Within r²SCAN+U, Cu₂NiO₄ (C2/m) (remark: elastically unstable) is found to have a density of 5.46 g cm⁻³.
strontium magnesium molybdate (C2/m) was studied in r²SCAN, where its electron effective mass for density of states calculations equals 2.3 mₑ, its NC (300 K) equals 8.9e+19 cm^-3, its CB1–CB2 separation equals 0.52 eV, its effective mass of a hole (m*h) equals 2.2 mₑ, its density of states effective mass of holes equals 6.2 mₑ and its effective valence band density of states (300 K) equals 3.9e+20 cm^-3.
Within r²SCAN+rVV10, CoInSn₂Te (P4/mmm) is found to have a Te 5p contribution to N(EF) in states per eV per Te atom of 0.076.
Ba₂Pt₆GaB (R3̄m) was studied in r²SCAN, where its total DOS at the Fermi energy calculated with SOC equals 0.41 per eV per atom.
La2Pd3CuSn4 (P-4m2) was studied in r²SCAN, where its total DOS at the Fermi energy calculated with SOC equals 0.44 per eV per atom.
Within r²SCAN, NiPu₂HfS₅ (Cmc2₁) is found to have a magnitude of CQ(Hf) of 932 MHz and a highest nuclear quadrupole resonance frequency of hafnium of 191 MHz.
Within r²SCAN + SOC, Mn2CoSb (Imm2) is found to have a Co orbital moment for magnetization along the b axis of 0.081 μ_B and a Co orbital magnetic moment (spin quantization axis along a) of 0.079 μ_B.
Within r²SCAN, CuAl (Cmcm) is found to have a Re(ε) at 633 nm of -8.5 and an imaginary part of the dielectric function at 633 nm of 17.
The 155Gd Mössbauer spectrum of Gd₄Hf₃O₁₂ (P1̄) was studied in r²SCAN, where its site-averaged isomer shift δIS (rel. to SmPd₃ source) equals 0.51 mm/s.
AgIn₄Bi (C2/m) was studied in r²SCAN, where its Bi 6s orbital occupancy per atom equals 1.8, its centre of gravity of the occupied Bi 6s states with respect to the Fermi energy equals -10.62 eV, its Bi 6p orbital occupancy per atom equals 3.1 and its centre of gravity of the occupied Bi 6p states with respect to the Fermi energy equals -2.45 eV.
Within r²SCAN+rVV10 shifted to the HSE06 gap, NpCl4F (I4/m) is found to have a long-wavelength refractive index of 1.90, an electronic dielectric constant of 3.63, a refractive index n (λ = 589 nm) of 1.99, a double refraction at long wavelengths of 0.403, a birefringence (λ = 589 nm) of 0.490 and an Abbe number Vd of 12.
Au2SbSe (Cm) was studied in r²SCAN, where its σ_abs/V for a small spherical nanoparticle in water at λ = 400–700 nm equals 13 μm²/μm³ and its σ_abs/V for a small spherical nanoparticle in water at λ = 700–1350 nm equals 6.2 μm²/μm³.
Within r²SCAN+rVV10, BaPtAuSb₂ (P2₁/m) is found to have a reflectance trough wavelength of 610 nm and a R at the reflectance dip of 41 %.
MgAgAu (Imm2) was studied in r²SCAN, where its σ_abs/V for a small spherical nanoparticle in water at λ = 400–700 nm equals 29 μm²/μm³ and its σ_abs/V for a small spherical nanoparticle in water at λ = 700–1350 nm equals 1.5 μm²/μm³.
LaPd₃Ge₂ (P6₃/mmc) was studied in r²SCAN, where its Re(ε) at 633 nm equals -3.2 and its imaginary part of the dielectric function at 633 nm equals 13.
In₂Sn₃S₇ (P2₁/m) was studied in r²SCAN, where its elastic modulus c44 equals 25.5 GPa, its elastic modulus c55 equals 24.5 GPa, its elastic modulus c66 equals 18.8 GPa, its elastic modulus c15 equals 2.0 GPa, its elastic modulus c25 equals -1.6 GPa and its elastic modulus c35 equals -3.1 GPa.